Calculated properties

crystal; symmetry; functional; result
trigonal Cu₄La₂SnZn; P-3m1; r²SCAN; "interband ε2 (0.5 eV) 73; interband ε2 (0.75 eV) 47; interband ε2 (1 eV) 23; interband ε2 (1.25 eV) 17; interband ε2 (1.5 eV) 20; interband ε2 (2 eV) 16"
tetragonal AsFRhSr; P4/nmm; r²SCAN; "interband ε2 (3 eV) 7.2; interband ε2 (5 eV) 3.9"
CeFe2Si2; I4/mmm; r²SCAN; "interband ε2 (0.5 eV) 54; interband ε2 (0.75 eV) 52; interband ε2 (1 eV) 40; interband ε2 (1.25 eV) 31; interband ε2 (1.5 eV) 23; interband ε2 (2 eV) 16"
rhombohedral IrO₃; R-3c; r²SCAN; "interband ε2 (3 eV) 5.8; interband ε2 (5 eV) 4.1"
tetragonal Ag₂Cs₂F₇Rb; I4/mmm; r²SCAN; "interband ε2 (3 eV) 0.07; interband ε2 (5 eV) 0.02"
rocksalt NdTe; -; r²SCAN+rVV10; "interband ε2 (0.5 eV) 2.6; interband ε2 (0.75 eV) 1.8; interband ε2 (1 eV) 1.3; interband ε2 (1.25 eV) 1.3; interband ε2 (1.5 eV) 1.3; interband ε2 (2 eV) 1.6"
hexagonal Ir₂Ti₃Zn₃; P-62m; r²SCAN; "interband ε2 (3 eV) 16; interband ε2 (5 eV) 13"
Ta3PtN; Cmcm; r²SCAN; "interband ε2 (0.5 eV) 80; interband ε2 (0.75 eV) 59; interband ε2 (1 eV) 40; interband ε2 (1.25 eV) 34; interband ε2 (1.5 eV) 29; interband ε2 (2 eV) 25"